DFT (PBEsol) predicts that S migration by the vacancy mechanism in theta-TaN (P-6m2) (path: the lowest for long-range travel within one plane, on N's site, paired with a vacancy of N) (remark: not checked against measurements) has an E$_m$ of 4.52 eV.